DFT results

At the HSE06 on r²SCAN geometries level, a hydroxyl's O at interstitial H (charge -1; with two electrons trapped on metals) in reduced-density amorphous InGaZnO4 (ρ = 5.53 g cm⁻³) (remark: such values missed their lab check; a learned potential made the glass; some sites may ionize in a larger cell; some sites aren't minima in HSE06; most sites include a lasting rearrangement of the glass; most sites are probably less stable than at charge +1) shows a size of the quadrupole coupling C_Q of ¹⁷O (mean over the 3 sites where it's bonded to 3 In) of 5.33 MHz, a size of the quadrupole coupling C_Q of ¹⁷O (mean over the 4 sites where it's bonded to 1 In and 1 Ga) of 6.46 MHz, a size of the quadrupole coupling C_Q of ¹⁷O (mean over the 3 sites where it's bonded to 1 In, 1 Ga and 1 Zn) of 5.45 MHz and a size of the quadrupole coupling C_Q of ¹⁷O (mean over the 3 sites where it's bonded to 1 In and 1 Zn) of 5.83 MHz.